Calculated properties

Formula, Symmetry, System, Theory, Remark, Result
Ir3Sc3Ge2Si, P31m, "platinum substitutional on iridium (Pt_{Ir}), 1 out of 9", HSE03+SOC, -, density of electronic states g(E) within roughly 0.4 eV on either side of the Fermi level 0.269 states/eV per atom
Ta3Mo5C4N4, Cm, "P substituting for C (site 3 of 3), 1 in 8", MS-PBEl, -, density of electronic states g(E) within roughly 0.4 eV on either side of the Fermi level 0.327 states/eV per atom
V2Ti2Ta3C7, R-3m, "germanium substitutional on carbon (Ge_{C}) (next to 3 Ta and 3 Ti), Ge doping level: 14.3%", LDA, -, density of electronic states g(E) within roughly 0.4 eV on either side of the Fermi level 0.436 states/eV per atom
CsCu4S3, P4/mmm, "Mn substituting for Cu, 1 in 16", HSE06, -, density of electronic states g(E) within roughly 0.4 eV on either side of the Fermi level 0.304 states/eV per atom; near-EF spin polarization 31.60 %; cell spin magnetic moment 2.64 Bohr magnetons; largest atomic spin magnetic moment 4.286 Bohr magnetons
ordered BaAg2Sb0.5As1.5, P-4m2, -, HSE12s, -, density of electronic states g(E) within roughly 0.4 eV on either side of the Fermi level 0.258 states/eV per atom
Cr3Si-type PtTi3, -, "molybdenum substitutional on titanium (Mo_{Ti}), 1 out of 24", r2SCAN, -, density of electronic states g(E) within roughly 0.4 eV on either side of the Fermi level 1.082 states/eV per atom
Al6Ba5, P-6m2, "neutral interstitial barium (Ba_{i}), simulation box of 33 atoms", v2-sregTM, -, density of electronic states g(E) within roughly 0.4 eV on either side of the Fermi level 0.613 states/eV per atom
SnHfS2Te2, P3m1, "neutral tellurium monovacancy (V_{Te}) (site 2 of 4), simulation box of 36 atoms", rVV10, -, density of electronic states g(E) within roughly 0.4 eV on either side of the Fermi level 0.459 states/eV per atom
IrSrGe3, I4mm, "neutral germanium monovacancy (V_{Ge}) (5-fold site), simulation box of 25 atoms", r2SCAN, -, density of electronic states g(E) within roughly 0.4 eV on either side of the Fermi level 0.370 states/eV per atom
TaCs2ClBr5, I4mm, -, v2-sregTM, -, density of electronic states g(E) within roughly 0.4 eV on either side of the Fermi level 0.801 states/eV per atom
Sn5NiY3, P31m, "bismuth substitutional on tin (Bi_{Sn}) (9-fold site), 1 out of 15", r2SCAN, -, density of electronic states g(E) within roughly 0.4 eV on either side of the Fermi level 0.562 states/eV per atom
Al3Co3WTi, P-4m2, -, r2SCAN, -, density of electronic states g(E) within roughly 0.4 eV on either side of the Fermi level 0.604 states/eV per atom; near-EF spin polarization -27.14 %; largest atomic spin magnetic moment 1.755 Bohr magnetons
LaI2, Cm, "neutral iodine monovacancy (V_{I}) (site 1 of 2), simulation box of 36 atoms", optB88-vdW, -, density of electronic states g(E) within roughly 0.4 eV on either side of the Fermi level 0.864 states/eV per atom
Ga9Cu2Y3, C2/m, -, HSE06, -, density of electronic states g(E) within roughly 0.4 eV on either side of the Fermi level 0.287 states/eV per atom
AlRh4Mg2Si, P4/mmm, -, PBEsol, -, density of electronic states g(E) within roughly 0.4 eV on either side of the Fermi level 0.186 states/eV per atom
Ni5Fe3Mn2, P2/m, "neutral manganese-on-nickel antisite (Mn_{Ni}) (site 3 of 3), simulation box of 30 atoms", SOGGA11, "doubtful: the cells may be in different spin or electronic states, so their differences needn't come from the stated change", density of electronic states g(E) within roughly 0.4 eV on either side of the Fermi level 1.217 states/eV per atom
W6V5Ti, Immm, -, optB88-vdW, -, density of electronic states g(E) within roughly 0.4 eV on either side of the Fermi level 0.983 states/eV per atom
AlNbTiN, P-6m2, "neutral interstitial titanium (Ti_{i}), simulation box of 32 atoms", PBEsol, -, density of electronic states g(E) within roughly 0.4 eV on either side of the Fermi level 0.501 states/eV per atom
Co3IrZr2, R-3m, "copper substitutional on iridium (Cu_{Ir}), 1 out of 4", PBEsol, doubtful: it relaxed to a cell whose proportions differ from the given one's by over 8%, density of electronic states g(E) within roughly 0.4 eV on either side of the Fermi level 1.185 states/eV per atom; near-EF spin polarization -3.44 %; cell spin magnetic moment 1.067 Bohr magnetons; largest atomic spin magnetic moment 0.122 Bohr magnetons
Bi2In2CuAg, F222, -, rev-vdW-DF2, -, density of electronic states g(E) within roughly 0.4 eV on either side of the Fermi level 0.376 states/eV per atom
Al4AgPd3Y2, C222, -, r2SCAN+SOC, -, density of electronic states g(E) within roughly 0.4 eV on either side of the Fermi level 0.562 states/eV per atom
Pd8Cr, I4/mmm, -, MS-B86bl, -, density of electronic states g(E) within roughly 0.4 eV on either side of the Fermi level 1.248 states/eV per atom; near-EF spin polarization 29.79 %; largest atomic spin magnetic moment 2.912 Bohr magnetons
Sn3In5, P4/mmm, -, PBEsol, -, density of electronic states g(E) within roughly 0.4 eV on either side of the Fermi level 0.466 states/eV per atom
SnZn3Ag12, P4/mmm, "neutral zinc-on-silver antisite (Zn_{Ag}) (site 5 of 5), simulation box of 32 atoms", PBEsol, -, density of electronic states g(E) within roughly 0.4 eV on either side of the Fermi level 0.279 states/eV per atom
ZnPdLa2As2O2, P-4m2, -, r2SCAN+SOC, -, density of electronic states g(E) within roughly 0.4 eV on either side of the Fermi level 0.378 states/eV per atom
In4Pd3Pt, R3, -, mTASK, -, density of electronic states g(E) within roughly 0.4 eV on either side of the Fermi level 0.259 states/eV per atom
Ta2VHfGe2, I4mm, -, r2SCAN, -, density of electronic states g(E) within roughly 0.4 eV on either side of the Fermi level 0.496 states/eV per atom; Hill shear modulus 49.42 GPa; Hill Young's modulus EH 134.9 GPa; elastic constant C11 203.2 GPa; elastic constant C12 182.2 GPa; elastic constant C13 101.5 GPa
Au2Y5Sb, I4/mcm, -, LDA, -, density of electronic states g(E) within roughly 0.4 eV on either side of the Fermi level 0.941 states/eV per atom
YZn6Ga2, P4/mmm, -, optPBE-vdW, -, density of electronic states g(E) within roughly 0.4 eV on either side of the Fermi level 0.256 states/eV per atom
PtCoFe14, Pm-3m, -, r2SCAN+rVV10, -, density of electronic states g(E) within roughly 0.4 eV on either side of the Fermi level 0.589 states/eV per atom; near-EF spin polarization -53.90 %; largest atomic spin magnetic moment 2.887 Bohr magnetons
ordered Ba0.5Sr0.5LaCo2O5, I4/mmm, -, HSE03, "doubtful: the run may have ended in a false, metastable or unconverged electronic or spin state", density of electronic states g(E) within roughly 0.4 eV on either side of the Fermi level 0.131 states/eV per atom; near-EF spin polarization 45.75 %; largest atomic spin magnetic moment 2.324 Bohr magnetons
Ni5FeMnCr, Immm, -, LDA, doubtful, density of electronic states g(E) within roughly 0.4 eV on either side of the Fermi level 1.066 states/eV per atom; near-EF spin polarization -18.80 %; largest atomic spin magnetic moment 2.637 Bohr magnetons